Computed values

Within harmonic transition-state theory on rev-vdW-DF2, the reaction Mo(N(CH3)2)* → Mo* + N(CH3)2* on Si-terminated Mo3Si(110) (remark: this method missed its lab check on barriers) is found to have a log10 of the forward rate constant in s⁻¹ at 200 °C of 5.2, a log10 of the forward rate constant in s⁻¹ at 300 °C of 6.6, a log10 of the forward rate constant in s⁻¹ at 400 °C of 7.6 and a log₁₀(k_−1/s⁻¹), reverse step, per site with θ = 1 for each reacting adsorbate, T = 300 °C of 10.6.
the reaction Hhfac* → hfac* + H* on Al-terminated θ-CuAl2(001) (Hhfac: hexafluoroacetylacetone (enol), hfac: hexafluoroacetylacetonate) was studied in harmonic transition-state theory on rev-vdW-DF2 (remark: this method missed its lab check on barriers), where its log10 of the forward rate constant in s⁻¹ at 200 °C equals 6.6, its log10 of the forward rate constant in s⁻¹ at 300 °C equals 7.8, its log10 of the forward rate constant in s⁻¹ at 400 °C equals 8.7 and its log10 γ at 300 °C, γ = reaction probability per gas-surface collision equals 0.0.
Within harmonic transition-state theory on r²SCAN+rVV10//rev-vdW-DF2, Cl loss from adsorbed Si<sub>2</sub>Cl<sub>6</sub> to give SiCl<sub>2</sub>SiCl<sub>3</sub>* and Cl* on the Ni/Si termination of NiSi(111) in the presence of preadsorbed Si (2.6 atoms nm⁻²) (1.16 nm² cell) (remark: the same calculation in rev-vdW-DF2 missed its lab check on clean surfaces' barriers) is found to have a log10 of the forward rate constant in s⁻¹ at 200 °C of 6.7, a log10 of the forward rate constant in s⁻¹ at 300 °C of 7.7, a log10 of the forward rate constant in s⁻¹ at 400 °C of 8.3, a log₁₀(k_−1/s⁻¹), reverse step, per site with θ = 1 for each reacting adsorbate, T = 300 °C of -1.6 and a log10 γ at 300 °C, γ = reaction probability per gas-surface collision of -4.9.
Within harmonic transition-state theory on r²SCAN+rVV10//rev-vdW-DF2, the surface reaction Ti(NH)Cl<sub>2</sub>_ads → TiCl<sub>2</sub>_ads + NH_ads at the N/Ti-terminated (100) surface of TiN (remark: the same calculation in rev-vdW-DF2 missed its lab check on barriers; the barrier may be too low, as DFT didn't follow the whole path) is found to have a log10 of the forward rate constant in s⁻¹ at 200 °C of -14.7, a log10 of the forward rate constant in s⁻¹ at 300 °C of -9.9, a log10 of the forward rate constant in s⁻¹ at 400 °C of -6.6 and a log₁₀(k_−1/s⁻¹), reverse step, per site with θ = 1 for each reacting adsorbate, T = 300 °C of 6.3.
decomposition of surface-bound Mo(cyclo-C(CHCH<sub>3</sub>)CHCHCHCHCH) to adsorbed Mo and adsorbed cyclo-C(CHCH<sub>3</sub>)CHCHCHCHCH on molybdenum (111) was studied in harmonic transition-state theory on RPBE//rev-vdW-DF2 (remark: a much lower path may exist; an earlier saddle may be higher; no saddle, and the path may rise further), where its log10 of the forward rate constant in s⁻¹ at 200 °C equals -4.1, its log10 of the forward rate constant in s⁻¹ at 300 °C equals -1.2, its log10 of the forward rate constant in s⁻¹ at 400 °C equals 0.9 and its log₁₀(k_−1/s⁻¹), reverse step, per site with θ = 1 for each reacting adsorbate, T = 300 °C equals 4.6.
Within harmonic transition-state theory on rev-vdW-DF2, Al(C<sub>2</sub>H<sub>5</sub>)F<sub>2</sub>(a) → Al(C<sub>2</sub>H<sub>5</sub>)F(a) + F(a) on CoAl(110)-Al/Co (remark: this method missed its lab check on barriers) is found to have a log10 of the forward rate constant in s⁻¹ at 200 °C of 6.8, a log10 of the forward rate constant in s⁻¹ at 300 °C of 7.9, a log10 of the forward rate constant in s⁻¹ at 400 °C of 8.7, a log₁₀(k_−1/s⁻¹), reverse step, per site with θ = 1 for each reacting adsorbate, T = 300 °C of 11.8 and a log10 γ at 300 °C, γ = reaction probability per gas-surface collision of 0.0.
the reaction CH3N(CH3)CH2CHNCH3* → CH3N(CH3)CH2CNCH3* + H* on Si-terminated CoSi2(111) was studied in harmonic transition-state theory on rev-vdW-DF2 (remark: this method missed its lab check on barriers), where its log10 of the forward rate constant in s⁻¹ at 200 °C equals 9.8, its log10 of the forward rate constant in s⁻¹ at 300 °C equals 10.4, its log10 of the forward rate constant in s⁻¹ at 400 °C equals 10.9, its log₁₀(k_−1/s⁻¹), reverse step, per site with θ = 1 for each reacting adsorbate, T = 300 °C equals 7.4 and its log10 γ at 300 °C, γ = reaction probability per gas-surface collision equals 0.0.
Within harmonic transition-state theory on rev-vdW-DF2, the step Si<sub>2</sub>H<sub>6</sub>* + Cl* → SiH<sub>3</sub>SiH<sub>2</sub>* + HCl* on TaSi<sub>2</sub>(10-12) with Si termination (remark: this method missed its lab check on barriers; an adsorbate has partly split; a lower path, on which other bonds change too, may exist) is found to have a log10 k<sub>fwd</sub> (s⁻¹ per site, unit coverages) at 200 °C of -7.0, a log10 k<sub>fwd</sub> (s⁻¹ per site, unit coverages) at 300 °C of -3.2 and a log10 k<sub>fwd</sub> (s⁻¹ per site, unit coverages) at 400 °C of -0.5.
the ligand dissociation step Ru(acac)(CO)(ad) → acac(ad) + Ru(CO)(ad) on the (0001) facet of Ru (acac: acetylacetonate) was studied in harmonic transition-state theory on RPBE//rev-vdW-DF2 (remark: DFT didn't follow the whole path), where its log10 of the forward rate constant in s⁻¹ at 200 °C equals -6.6, its log10 of the forward rate constant in s⁻¹ at 300 °C equals -3.5, its log10 of the forward rate constant in s⁻¹ at 400 °C equals -1.3 and its log₁₀(k_−1/s⁻¹), reverse step, per site with θ = 1 for each reacting adsorbate, T = 300 °C equals 5.6.
the elementary step HCOOH* + * → HCO* + OH* on Ir(211) was studied in harmonic transition-state theory on r²SCAN+rVV10//rev-vdW-DF2 (remark: the same calculation in rev-vdW-DF2 missed its lab check on barriers), where its log10 of the forward rate constant in s⁻¹ at 200 °C equals 7.2, its log10 of the forward rate constant in s⁻¹ at 300 °C equals 8.0, its log10 of the forward rate constant in s⁻¹ at 400 °C equals 8.5, its log₁₀(k_−1/s⁻¹), reverse step, per site with θ = 1 for each reacting adsorbate, T = 300 °C equals -0.9 and its log10 γ at 300 °C, γ = reaction probability per gas-surface collision equals 0.0.
the reaction AlH(N(CH3)2)2* → Al(N(CH3)2)2* + H* on Al-terminated RuAl(100) was studied in harmonic transition-state theory on rev-vdW-DF2 (remark: this method missed its lab check on barriers), where its log10 of the forward rate constant in s⁻¹ at 200 °C equals 1.3, its log10 of the forward rate constant in s⁻¹ at 300 °C equals 3.5, its log10 of the forward rate constant in s⁻¹ at 400 °C equals 5.0, its log₁₀(k_−1/s⁻¹), reverse step, per site with θ = 1 for each reacting adsorbate, T = 300 °C equals 11.1 and its log10 γ at 300 °C, γ = reaction probability per gas-surface collision equals 0.0.
the surface reaction IrCl(CO)_ads → IrCl_ads + CO_ads at the Al/Ir-terminated (110) surface of IrAl was studied in harmonic transition-state theory on rev-vdW-DF2 (remark: this method missed its lab check on barriers), where its log10 of the forward rate constant in s⁻¹ at 200 °C equals 2.5, its log10 of the forward rate constant in s⁻¹ at 300 °C equals 4.3, its log10 of the forward rate constant in s⁻¹ at 400 °C equals 5.5 and its log₁₀(k_−1/s⁻¹), reverse step, per site with θ = 1 for each reacting adsorbate, T = 300 °C equals 3.8.
Within harmonic transition-state theory on r²SCAN+rVV10//rev-vdW-DF2, the CHC(O)CHO + O → CHC(O)CO + OH reaction with all species adsorbed on Cu(111) (remark: the same calculation in rev-vdW-DF2 missed its lab check on barriers) is found to have a log10 k<sub>fwd</sub> (s⁻¹ per site, unit coverages) at 200 °C of 4.4, a log10 k<sub>fwd</sub> (s⁻¹ per site, unit coverages) at 300 °C of 5.9, a log10 k<sub>fwd</sub> (s⁻¹ per site, unit coverages) at 400 °C of 7.0 and a log₁₀(k_−1/s⁻¹), reverse step, per site with θ = 1 for each reacting adsorbate, T = 300 °C of 5.4.
the fragmentation of surface-bound Rh(cyclo[C(CHCH<sub>3</sub>)CHCHCHCH])(chd) into Rh(chd) and cyclo[C(CHCH<sub>3</sub>)CHCHCHCH] adsorbates on rhodium (211) (chd: 1,3-cyclohexadiene) was studied in harmonic transition-state theory on optB88-vdW//rev-vdW-DF2 (remark: the same calculation in rev-vdW-DF2 missed its lab check on barriers), where its log10 of the forward rate constant in s⁻¹ at 200 °C equals 8.1, its log10 of the forward rate constant in s⁻¹ at 300 °C equals 8.9, its log10 of the forward rate constant in s⁻¹ at 400 °C equals 9.4 and its log₁₀(k_−1/s⁻¹), reverse step, per site with θ = 1 for each reacting adsorbate, T = 300 °C equals 3.0.
Within harmonic transition-state theory on r²SCAN+rVV10//rev-vdW-DF2, the CH<sub>3</sub>NH<sub>2</sub>(a) → CH<sub>2</sub>NH<sub>2</sub>(a) + H(a) step on the C49-TiSi<sub>2</sub>(021) slab terminated by Si (bulk cell with a < c < b) (remark: the same calculation in rev-vdW-DF2 missed its lab check on barriers) is found to have a log10 of the forward rate constant in s⁻¹ at 200 °C of 0.5, a log10 of the forward rate constant in s⁻¹ at 300 °C of 2.4, a log10 of the forward rate constant in s⁻¹ at 400 °C of 3.8, a log₁₀(k_−1/s⁻¹), reverse step, per site with θ = 1 for each reacting adsorbate, T = 300 °C of -2.0 and a log10 γ at 300 °C, γ = reaction probability per gas-surface collision of -4.9.
Within harmonic transition-state theory on RPBE//rev-vdW-DF2, SiHCH<sub>3</sub>(ads) → CH<sub>3</sub>(ads) + SiH(ads) on TiSi(210) (Si termination, cell axes b < c < a) is found to have a log10 of the forward rate constant in s⁻¹ at 200 °C of -2.4, a log10 of the forward rate constant in s⁻¹ at 300 °C of 0.3, a log10 of the forward rate constant in s⁻¹ at 400 °C of 2.2 and a log₁₀(k_−1/s⁻¹), reverse step, per site with θ = 1 for each reacting adsorbate, T = 300 °C of 9.5.
the reaction C2H6* → 2 CH3* on Al-terminated γ-TiAl(110) was studied in harmonic transition-state theory on RPBE//rev-vdW-DF2, where its log10 of the forward rate constant in s⁻¹ at 200 °C equals -19.4, its log10 of the forward rate constant in s⁻¹ at 300 °C equals -13.9, its log10 of the forward rate constant in s⁻¹ at 400 °C equals -10.0, its log₁₀(k_−1/s⁻¹), reverse step, per site with θ = 1 for each reacting adsorbate, T = 300 °C equals -9.1 and its log10 γ at 300 °C, γ = reaction probability per gas-surface collision equals -28.5.
the splitting of surface-bound MoBr into adsorbed molybdenum and bromine atoms on Si-terminated Mo<sub>5</sub>Si<sub>3</sub>(110) was studied in harmonic transition-state theory on rev-vdW-DF2 (remark: this method missed its lab check on barriers; the barrier may be too low, as DFT didn't follow the whole path), where its log10 of the forward rate constant in s⁻¹ at 200 °C equals -1.3, its log10 of the forward rate constant in s⁻¹ at 300 °C equals 1.2, its log10 of the forward rate constant in s⁻¹ at 400 °C equals 2.9 and its log₁₀(k_−1/s⁻¹), reverse step, per site with θ = 1 for each reacting adsorbate, T = 300 °C equals 5.5.
Within harmonic transition-state theory on RPBE//rev-vdW-DF2, the formation of TaBr<sub>2</sub>* and an adsorbed nitrogen atom from TaNBr<sub>2</sub>* on nitrogen-terminated ε-TaN(10-11) (remark: the saddle has no imaginary mode on a rigid slab) is found to have a log10 of the forward rate constant in s⁻¹ at 200 °C of -4.1, a log10 of the forward rate constant in s⁻¹ at 300 °C of -1.1, a log10 of the forward rate constant in s⁻¹ at 400 °C of 1.1 and a log₁₀(k_−1/s⁻¹), reverse step, per site with θ = 1 for each reacting adsorbate, T = 300 °C of 8.5.
CH<sub>3</sub>Cl(ads) → CH<sub>3</sub>(ads) + Cl(ads) on Si-terminated tetragonal MoSi<sub>2</sub>(112) was studied in harmonic transition-state theory on r²SCAN+rVV10//rev-vdW-DF2 (remark: the same calculation in rev-vdW-DF2 missed its lab check on barriers), where its log10 of the forward rate constant in s⁻¹ at 200 °C equals 4.6, its log10 of the forward rate constant in s⁻¹ at 300 °C equals 5.8, its log10 of the forward rate constant in s⁻¹ at 400 °C equals 6.8, its log₁₀(k_−1/s⁻¹), reverse step, per site with θ = 1 for each reacting adsorbate, T = 300 °C equals -16.0 and its log10 γ at 300 °C, γ = reaction probability per gas-surface collision equals -5.4.
the bond scission of adsorbed CH<sub>3</sub>OH that gives CH<sub>3</sub>O* and H* on cobalt (0001) was studied in harmonic transition-state theory on r²SCAN+rVV10//rev-vdW-DF2 (remark: the same calculation in rev-vdW-DF2 missed its lab check on barriers), where its log10 of the forward rate constant in s⁻¹ at 200 °C equals 6.5, its log10 of the forward rate constant in s⁻¹ at 300 °C equals 7.6, its log10 of the forward rate constant in s⁻¹ at 400 °C equals 8.4, its log₁₀(k_−1/s⁻¹), reverse step, per site with θ = 1 for each reacting adsorbate, T = 300 °C equals -1.4 and its log10 γ at 300 °C, γ = reaction probability per gas-surface collision equals -2.6.
CH<sub>3</sub>CH(CH<sub>2</sub>)NCHCNCCH<sub>2</sub>* → CH<sub>3</sub>CH(CH<sub>2</sub>)NCHCNC* + CH<sub>2</sub>* on Ni-terminated δ-Ni<sub>2</sub>Si(100) (b < a < c) was studied in harmonic transition-state theory on optB88-vdW//rev-vdW-DF2 (remark: the same calculation in rev-vdW-DF2 missed its lab check on barriers), where its log10 of the forward rate constant in s⁻¹ at 200 °C equals -1.8, its log10 of the forward rate constant in s⁻¹ at 300 °C equals 0.8, its log10 of the forward rate constant in s⁻¹ at 400 °C equals 2.6 and its log₁₀(k_−1/s⁻¹), reverse step, per site with θ = 1 for each reacting adsorbate, T = 300 °C equals 3.3.
Within harmonic transition-state theory on rev-vdW-DF2, the step SiH<sub>4</sub>* + Cl* → SiH<sub>3</sub>* + HCl* on NbSi<sub>2</sub>(10-12) with Si termination (remark: this method missed its lab check on barriers; only an estimate, as no saddle converged) is found to have a log10 k<sub>fwd</sub> (s⁻¹ per site, unit coverages) at 200 °C of -0.5, a log10 k<sub>fwd</sub> (s⁻¹ per site, unit coverages) at 300 °C of 2.1, a log10 k<sub>fwd</sub> (s⁻¹ per site, unit coverages) at 400 °C of 3.8 and a log₁₀(k_−1/s⁻¹), reverse step, per site with θ = 1 for each reacting adsorbate, T = 300 °C of 10.3.
Within harmonic transition-state theory on r²SCAN+rVV10//rev-vdW-DF2, the reaction CH3C(CH2)CH2* → tmm* + H* on Ru/Si-terminated CsCl-type RuSi(110) (tmm: trimethylenemethane) (remark: the same calculation in rev-vdW-DF2 missed its lab check on barriers) is found to have a log10 of the forward rate constant in s⁻¹ at 200 °C of 1.4, a log10 of the forward rate constant in s⁻¹ at 300 °C of 3.3, a log10 of the forward rate constant in s⁻¹ at 400 °C of 4.7 and a log₁₀(k_−1/s⁻¹), reverse step, per site with θ = 1 for each reacting adsorbate, T = 300 °C of 6.8.
CH<sub>2</sub>CHCH(ads) → CHCHCH(ads) + H(ads) on Si-terminated IrSi(011) (axes b < a < c) was studied in harmonic transition-state theory on rev-vdW-DF2 (remark: this method missed its lab check on barriers), where its log10 of the forward rate constant in s⁻¹ at 200 °C equals 7.7, its log10 of the forward rate constant in s⁻¹ at 300 °C equals 8.6, its log10 of the forward rate constant in s⁻¹ at 400 °C equals 9.3 and its log₁₀(k_−1/s⁻¹), reverse step, per site with θ = 1 for each reacting adsorbate, T = 300 °C equals 8.9.
the reaction dmap* → CH3N(CH3)CH2C(CH3)O* + H* on Al/Ni-terminated NiAl(110) (dmap: 1-dimethylamino-2-propoxide) was studied in harmonic transition-state theory on optB88-vdW//rev-vdW-DF2 (remark: the same calculation in rev-vdW-DF2 missed its lab check on barriers), where its log10 of the forward rate constant in s⁻¹ at 200 °C equals 0.6, its log10 of the forward rate constant in s⁻¹ at 300 °C equals 2.8, its log10 of the forward rate constant in s⁻¹ at 400 °C equals 4.3 and its log₁₀(k_−1/s⁻¹), reverse step, per site with θ = 1 for each reacting adsorbate, T = 300 °C equals 7.7.
Within harmonic transition-state theory on RPBE//rev-vdW-DF2, the bond scission of adsorbed NH<sub>2</sub> that gives NH* and H* on nickel (111) is found to have a log10 of the forward rate constant in s⁻¹ at 200 °C of 5.7, a log10 of the forward rate constant in s⁻¹ at 300 °C of 7.0, a log10 of the forward rate constant in s⁻¹ at 400 °C of 8.0 and a log₁₀(k_−1/s⁻¹), reverse step, per site with θ = 1 for each reacting adsorbate, T = 300 °C of 4.3.
Al–F bond scission in AlF* to give Al* and F* on Al-terminated Al<sub>3</sub>Ti(110) was studied in harmonic transition-state theory on optB88-vdW//rev-vdW-DF2 (remark: the same calculation in rev-vdW-DF2 missed its lab check on barriers), where its log10 of the forward rate constant in s⁻¹ at 200 °C equals 5.2, its log10 of the forward rate constant in s⁻¹ at 300 °C equals 6.5, its log10 of the forward rate constant in s⁻¹ at 400 °C equals 7.4, its log₁₀(k_−1/s⁻¹), reverse step, per site with θ = 1 for each reacting adsorbate, T = 300 °C equals 9.7 and its log10 γ at 300 °C, γ = reaction probability per gas-surface collision equals 0.0.
Within harmonic transition-state theory on optB88-vdW//rev-vdW-DF2, the reaction CN* → C* + N* on Si-terminated PtSi(011) (axes b < a < c) (remark: the same calculation in rev-vdW-DF2 missed its lab check on barriers; the surface itself rearranges; a much lower path may exist) is found to have a log10 of the forward rate constant in s⁻¹ at 200 °C of -26.0, a log10 of the forward rate constant in s⁻¹ at 300 °C of -19.5, a log10 of the forward rate constant in s⁻¹ at 400 °C of -14.9 and a log₁₀(k_−1/s⁻¹), reverse step, per site with θ = 1 for each reacting adsorbate, T = 300 °C of 4.8.